First-principles data

Task: estimate the SevenNet-0 (machine-learned potential) result for La3Te2S (11-20) [P-3m1] (8.6 Å thick layer).
Answer: surface energy 0.55 J/m2

Task: estimate the r²SCAN+D3(BJ)-ATM result for TiAg2Cu3Al4 (010) [Cm] (8.3 Å thick layer).
Answer: surface energy 1.35 J/m2

Q: What does HSE06 give for the (10-10) surface of CoSnF6 [R-3] (4.5 Å film) (remark: doubtful: it includes the strain energy of another functional's geometry)?
A: The surface energy is 0.60 J/m2.

Q: What does r2SCAN give for Hf4NiSn (101) [P4/mcc] (8.4 Å thick layer)?
A: The surface energy is 1.70 J/m2.

Q: What does r2SCAN give for SnPtO4 (010) [Cmmm] (13.2 Å thick layer)?
A: The surface energy is 1.28 J/m2.

Task: estimate the r2SCAN result for Sr5MgIn4 (110) [P4/mmm] (8.6 Å thick layer).
Answer: surface energy 0.60 J/m2

Q: What does MACE-MPA-0 (machine-learned potential) give for ordered Cd0.25Zn0.75Se0.5Te0.5 (010) [Cm] (10.5 Å thick layer)?
A: The surface energy is 0.19 J/m2.

Q: What does r²SCAN+SOC give for the (11-20) surface of Zr2GaN [R3m] (4.8 Å film) (remark: doubtful: it includes the strain energy of another functional's geometry)?
A: The surface energy is 1.79 J/m2.

Task: estimate the r2SCAN result for Pt8Ag (100) [I4/mmm] (5.0 Å thick layer).
Answer: surface energy 2.21 J/m2

Q: What does MACE-MPA-0 (machine-learned potential) give for PrAlH6 (11-20) [R-3m] (6.3 Å thick layer)?
A: The surface energy is 0.37 J/m2.

Q: What does optB88-vdW give for Sc2CuS (001) [Cmcm] (11.2 Å thick layer) (remark: doubtful: it includes the strain energy of another functional's geometry)?
A: The surface energy is 1.51 J/m2.

Q: What does HSE06 give for MgPb4S2Se3 (11-20) [R3m] (6.2 Å thick layer) (remark: doubtful: the cells may differ in a second way, such as a distortion that only some of them made, so their differences needn't come from the stated change)?
A: The surface energy is 0.46 J/m2.